Calculations on a neutral Si vacancy (site 3 of 3) in La2Ni3ZnSi4 in P-4m2 (30-atom cell) with optB88-vdW yield an electronic density of states near the Fermi level (within about 0.4 eV) of 0.512 states/eV per atom. With rVV10, we obtain for SnGeSSe3 in P21/m (remark: doubtful: it relaxed to a cell whose proportions differ from the given one's by over 8%) a bulk elastic modulus of 34 GPa.